We ran r2SCAN+SOC on conduction electrons in scandium dioxide in C2/m and found that its Seebeck coefficient at 900 K (doping 1e+18 per cm³) is -809 μV/K, its Seebeck coefficient at 900 K (doping 1e+19 per cm³) is -611 μV/K, its Seebeck coefficient at 900 K (doping 1e+20 per cm³) is -412 μV/K and its Seebeck coefficient at 900 K (doping 1e+21 per cm³) is -218 μV/K.

We ran r2SCAN+U on FeZnMg₃₀O₃₂ in P4/mmm and found that its vibrational free energy (50 K) is 73 meV/atom, its vibrational free energy (100 K) is 73 meV/atom, its vibrational free energy (200 K) is 68 meV/atom, its vibrational free energy (298 K) is 57 meV/atom, its vibrational free energy (600 K) is -11 meV/atom and its vibrational free energy (1000 K) is -157 meV/atom.